RbKCaH4 [I4mm, #107] was studied in HSE, where its lowest optical phonon frequency at Γ (imaginary shown as negative) equals 62.82 cm-1.

Cs4ZnP2 [R-3m, #166] (-1.6% (0001) biaxial strain) was studied in GGA-PBEsol, where its lowest optical phonon frequency at Γ (imaginary shown as negative) equals 35.26 cm-1, its ε∞ (isotropic average) equals 5.380 and its polarization-averaged long-wavelength refractive index equals 2.319.

cubic ZrAl3 was studied in vdW-DF3-opt2, where its lowest optical phonon frequency at Γ (imaginary shown as negative) equals 207.5 cm-1.

Within PBEsol+D3(BJ), Cs2RbTlCl4 [I4/mmm] (-2% uniaxial strain along [001]) is found to have a lowest optical phonon frequency at Γ (imaginary shown as negative) of -35.87 cm-1.

Within SevenNet-l3i5 (machine-learned potential), Mg2Zn3Se4Te [R3m, #160] is found to have a lowest optical phonon frequency at Γ (imaginary shown as negative) of 29.64 cm-1.

Al6As5Sb [C222, #21] (at 2 gigapascals) was studied in r²SCAN, where its lowest optical phonon frequency at Γ (imaginary shown as negative) equals 83.32 cm-1, its lattice thermal conductivity (κxx + κyy + κzz)/3 at 300 K equals 53.02 W m⁻¹ K⁻¹ and its κl,avg (300 K, no isotope scattering) equals 53.60 W m⁻¹ K⁻¹.

Au2In2BiSb [P-4m2, #115] (+1% (001) biaxial strain) was studied in HSE, where its lowest optical phonon frequency at Γ (imaginary shown as negative) equals 41.54 cm-1.

AgTl4AlSe8 [P-42m] was studied in GGA-PBEsol, where its lowest optical phonon frequency at Γ (imaginary shown as negative) equals 26.49 cm-1.

Within r²SCAN, Al2GaB2P5 [Cm] (+3% uniaxial strain along [010]) is found to have a lowest optical phonon frequency at Γ (imaginary shown as negative) of 112.5 cm-1.

Within PET-OMat-S (machine-learned potential), La3AuS6 [P-1, #2] ((001) biaxial strain, ε∥ = -3.6%, ε⊥ = 0) is found to have a lowest optical phonon frequency at Γ (imaginary shown as negative) of 26.05 cm-1.

Within GGA-PBEsol, rutile VO2 [P42/mnm] (+2% uniaxial strain along [110]) is found to have a lowest optical phonon frequency at Γ (imaginary shown as negative) of -225.2 cm-1.

Within GGA-PBEsol, Ga4AlSb5 [Imm2, #44] ([001], [010] shear strain component = +6.75%) is found to have a lowest optical phonon frequency at Γ (imaginary shown as negative) of 45.35 cm-1.

TaNb2Si6 [C222, #21] was studied in MACE-MPA-0 (machine-learned potential), where its lowest optical phonon frequency at Γ (imaginary shown as negative) equals 132.3 cm-1.

Within r²SCAN, ZnSnSeO6 [P312, #149] (cell parameters taken from CdSnSeO6) is found to have a lowest optical phonon frequency at Γ (imaginary shown as negative) of -50.34 cm-1 and an ε∞ (isotropic average) of 4.258.

Within r²SCAN, IrPt2Al2 [P-3m1, #164] (at 5 gigapascals) is found to have a lowest optical phonon frequency at Γ (imaginary shown as negative) of 128.3 cm-1.

Within HSE, La2Rh2AlSi [P4mm] (on the lattice of La2Co2AlSi) is found to have a lowest optical phonon frequency at Γ (imaginary shown as negative) of 100.6 cm-1.

Within r²SCAN, W3Mo5 [P4/mmm, #123] is found to have a lowest optical phonon frequency at Γ (imaginary shown as negative) of 73.53 cm-1.

C4O6 [P2_1/c, #14] (at 2 gigapascals) was studied in HSE06+D3(BJ), where its lowest optical phonon frequency at Γ (imaginary shown as negative) equals -125.0 cm-1.

Within r²SCAN, ZrTiV2Si2 [P4mm, #99] is found to have a lowest optical phonon frequency at Γ (imaginary shown as negative) of 158.1 cm-1.

BAl6Sb6As [R3m, #160] was studied in PET-OMAD-S (machine-learned potential), where its lowest optical phonon frequency at Γ (imaginary shown as negative) equals 28.62 cm-1.

Sr2Nb2O7 [C2/m, #12] was studied in r²SCAN, where its lowest optical phonon frequency at Γ (imaginary shown as negative) equals 85.75 cm-1.

Na2Sb2STe2Se [P1, #1] was studied in GGA-PBEsol, where its lowest optical phonon frequency at Γ (imaginary shown as negative) equals 39.48 cm-1.

Within HSE, Th3P4-type Hf3N4 (+3% uniaxial strain parallel to [110]) is found to have a lowest optical phonon frequency at Γ (imaginary shown as negative) of 87.57 cm-1.

Ru3Ga [Fm-3m, #225] was studied in HSE12s, where its lowest optical phonon frequency at Γ (imaginary shown as negative) equals 139.4 cm-1.